When a shorted capacitor of polar (Pca21) Hf0.5Zr0.5O2 (001) between Ti-ended TiN(111) electrodes (8 cation planes thick, ordered alloy, rock-salt TiN strained to fit the film, abrupt single-domain model, polarization counted from cubic fluorite) is calculated with LDA on r2SCAN+rVV10 geometries (remark: the same calculation in r2SCAN+rVV10 missed its lab check; includes any change in the interface's bonding), the change in electron Schottky barrier height on polarization reversal (P away from minus toward the electrode) is 0.46 eV.
When a wurtzite Al$_{0.67}$Sc$_{0.33}$N(0001) capacitor with short-circuited Mo(110) electrodes (8 cation planes thick, ordered alloy with zigzag chains of the rarer cation, bcc Mo strained to fit the film, abrupt single-domain model, with Nb in place of the metal of the electrode's first plane at its top interface, at the bottom electrode) is calculated with PBEsol with a finer k-mesh on r2SCAN+rVV10 geometries (remark: the same calculation in r2SCAN+rVV10 missed its lab check; includes any change in the interface's bonding), the change in electron Schottky barrier height on polarization reversal (P away from minus toward the electrode) is -0.38 eV.